DFT results

[scalar-relativistic r²SCAN] single gas-phase pair of neutral Na and In atoms, lowest electronic state found: energy of the next electron configuration found above the lowest (0.4 Å apart) = 0.24 eV, energy of the next electron configuration found above the lowest (0.45 Å apart) = 0.22 eV, energy of the next electron configuration found above the lowest (0.8 Å apart) = 0.20 eV, energy of the next electron configuration found above the lowest (0.9 Å apart) = 0.04 eV, energy of the next electron configuration found above the lowest (1.1 Å apart) = 0.93 eV, energy of the next electron configuration found above the lowest (1.2 Å apart) = 0.75 eV
[scalar-relativistic r²SCAN] single gas-phase pair of neutral Mn and W atoms, lowest electronic state found: energy of the next electron configuration found above the lowest (1.4 Å apart) = 0.37 eV, energy of the next electron configuration found above the lowest (1.5 Å apart) = 0.25 eV, energy of the next electron configuration found above the lowest (1.6 Å apart) = 0.19 eV, energy of the next electron configuration found above the lowest (1.8 Å apart) = 0.46 eV, energy of the next electron configuration found above the lowest (2 Å apart) = 0.45 eV